First-principles data

At the GGA-PBEsol level, In3AlAs2Sb2 (P3m1) shows a lowest optical phonon frequency at Γ (imaginary shown as negative) of 25.93 1/cm.
At the r2SCAN+D3(BJ) level, LaY3O4Br2I2 (I4mm) shows a theoretical density of 5.423 g/cm3, an average distance from each atom to its closest neighbor of 2.588 Å, a cell parameter a of 5.576 Å, a c of 17.40 Å, an average distance from Y to its 4 nearest neighbors of 2.236 Å and an average distance from La to its 4 nearest neighbors of 2.382 Å.
According to EAM (force field), TiPtPd2 (Cmcm) (remark: without LO-TO splitting) has a highest phonon wavenumber at q = 0 (without LO–TO splitting) of 259 1/cm.
At the HSE level, ordered Cd0.25Zn0.75Se (P-4m2) shows a cell volume per atom of 24.5 A^3/atom.
At the HISS+SOC level, NiCuTe (F-43m) (-3% biaxial strain in the (001) plane) (remark: without LO-TO splitting) shows a highest phonon wavenumber at q = 0 (without LO–TO splitting) of 234 1/cm.
At the GGA-PBEsol level, In3GaP2Sb2 (C2/m) shows a DOS within ~0.2 eV of EF of 0.402 states/eV per atom, a Voigt–Reuss–Hill shear modulus of 24.55 GPa, a Hill Young's modulus EH of 65.58 GPa, a Poisson's ratio (Hill) of 0.336, a longitudinal sound velocity vl (polycrystalline) of 3.880 km/s and an aggregate shear-wave velocity VS of 1.931 km/s.
At the WC level, V2Ni2PtPd (Pmm2) (-0.5% biaxial strain in the (100) plane) shows a DOS within ~0.2 eV of EF of 0.838 states/eV per atom, a strain energy per atom of 0.829 meV atom⁻¹ and an average in-plane stress (σxx + σyy)/2 (tensile > 0) of -2.166 GPa.
At the GGA-PBEsol level, CsZnSb (P6_3/mmc) shows a cell volume per atom of 35.2 A^3/atom.
According to rev-vdW-DF2, GaAlTeS (P3m1) has an elastic stiffness constant C33 of 27.52 GPa, an elastic stiffness constant C44 of 7.71 GPa and a Poisson's ratio (Hill) of 0.261.
According to GGA-PBEsol, In4AuSbAs4 (Imm2) has a compression modulus of 55 GPa.
According to HSE, Ta3W3Li4 (Amm2) has a calculated band gap of 0.00 eV.
At the HSE06+D3 level, Sr2SeBr2 (C2/m) shows a cell volume per atom of 34.7 A^3/atom.